DFT results

Formula  Symmetry  Functional  Computed E_gap [eV]
orthorhombic Na3TaNb2O9  #38  revTPSS  2.2